Computed values

When an O vacancy holding one H (charge 0; as H on metal; the missing O was bonded to 2 Ga and 1 Zn; nearest metals Ga at 1.9 Å, Ga at 2.0 Å, Zn at 2.3 Å, Ga at 3.2 Å and Ga at 3.3 Å) in amorphous Ga-Zn mixed oxide with a molar Ga-to-Zn ratio of 5:1 is calculated with LAK on r2SCAN geometries (remark: not checked against measurements; a learned potential made the glass; it may ionize in a larger cell; this form is never the stable one in HSE06), the rms EPR linewidth ΔB_rms (whole pattern, In, Ga and H hyperfine structure) is 201.2 mT, the overall ESR hyperfine broadening from In, Ga and H nuclei (standard deviation σ, single dominant nucleus excluded) is 2.8 mT and the PR_spin (fraction of cell, ≈170 atoms) is 0.018.